| crystal | system | functional | remark | Zn 2p3/2 binding energy (referenced to the vacuum level of the adsorbate-free surface, calibrated to one measured line) [eV] |
|---|---|---|---|---|
| fluorinated hexagonal (wurtzite) ZnO(10-10) with a surface F density of 11.9 nm⁻² | surface Zn atom (bonded to 3 F and O, and to O of the adsorbate; 1.2 Å below the adsorbate-free surface's top heavy atom) beside intact adsorbed HCOOH, coverage 0.75 per nm² | r2SCAN ΔSCF on r2SCAN+rVV10 geometries | its lab check passed, but had no case like this; the surface is metastable, as it has a lower form; its calibration, in a metal, may not carry over; at best metastable, as a reacted form is lower | 1028.37 |
| bare zinc-blende ZnS(110) | surface Zn atom (bonded to 3 S, and to O of the adsorbate; 0.3 Å below the adsorbate-free surface's top heavy atom) beside intact adsorbed acetic acid, coverage 0.82 per nm² | PBEsol ΔSCF on r2SCAN+rVV10 geometries | its lab check passed, but had no case like this; its calibration, in a metal, may not carry over | 1027.02 |